Calculated properties

We ran PET-OMat-S (machine-learned potential) on zirconium platinum silicide (ZrPtSi) (Pnma) (shear strain of +1.5% between the [100] and [001] directions) and found that its energy relative to the unstrained structure is 1.143 meV/atom and its shearing stress (τ) is 1.474 GPa.
We ran MACE-MPA-0 (machine-learned potential) on the Co-Ag-Au compound Co2AgAu (P-6m2) (uniaxial [1-100] strain of +0.75%) and found that its energy relative to the unstrained structure is 0.348 meV/atom and its uniaxial stress σ (positive in tension) is 1.000 GPa.
When ordered Sc0.5Ga0.5N (P-4m2) (uniaxial [100] strain of +1.5%) is calculated with revPBE, the energy relative to the unstrained structure is 1.630 meV/atom and the uniaxial stress σ (positive in tension) is 2.568 GPa.
When cubic LaAlO3 (Pm-3m) (+3% biaxial strain in the (110) plane) is calculated with PET-OMat-S (machine-learned potential), the energy relative to the unstrained structure is 24.17 meV/atom and the avg. in-plane stress (+ = tension) is 11.09 GPa.
We ran PET-OMAD-S (machine-learned potential) on cobalt zirconium silicide (Co2ZrSi2) (I4/mmm) (biaxial ε∥ = -1.5%, (001) plane) and found that its energy relative to the unstrained structure is 6.264 meV/atom and its avg. in-plane stress (+ = tension) is -5.462 GPa.
When ZrGeTe4 (Cmc2_1) (uniaxial [001] strain of -2.4%) is calculated with PBE+D3(BJ), the energy relative to the unstrained structure is 3.992 meV/atom and the uniaxial stress σ (positive in tension) is -1.865 GPa.
We ran MACE-MPA-0 (machine-learned potential) on Ni3Fe (I4/mmm) (+0.75% uniaxial strain along [110]) and found that its energy relative to the unstrained structure is 0.519 meV/atom and its uniaxial stress σ (positive in tension) is 1.956 GPa.
When magnesium cadmium zinc sulfide (MgCdZn2S4) (Amm2) (biaxial ε∥ = +3.6%, (010) plane) is calculated with PET-OMat-S (machine-learned potential), the energy relative to the unstrained structure is 19.79 meV/atom and the avg. in-plane stress (+ = tension) is 3.824 GPa.